Calculated properties

According to HSE06, a sheet of PdSeICl [P-1] (1 layer) has an ionization energy of 6.5 eV. At the HSE06 level, the (001) surface of RbSbO2 [C2/c] (4.7 Å film) shows a calculated smallest direct gap of 3.750 eV. At the vdW-DF-cx level, Ga replacing Ni (Ga(Ni)) (next to 3 Co, 3 Cu and 6 Ni) in CoNiCu2 [P3m1] (x_Ga = 12.5%) shows a density of states within about 0.4 eV of the Fermi level of 0.765 states/eV per atom, a spin polarisation near the Fermi level of -25.40 %, a net spin moment of the cell of 13.02 μB and a largest spin moment on one atom of 1.614 μB. According to HISS, a (100) slab of Rb3NiO2 (~9 Å thick, outermost Rb replaced by Cs) has a calculated band gap of 1.6 eV.